DFT results

GeSbSe (space group Pnna, no. 52) by a photodiode's simulation (drift-diffusion, with HSE06's gap and AMSET on r²SCAN's bands) → saturation photocurrent density 195.4 A/cm², quantum efficiency η at λ = 355 nm 100 %
HgZn2Se3 (space group Imm2) by a photodiode's simulation (drift-diffusion, with HSE06's gap and carriers and r²SCAN+rVV10's spectrum) → saturation photocurrent density 1280.9 A/cm², quantum efficiency η at λ = 850 nm 87 %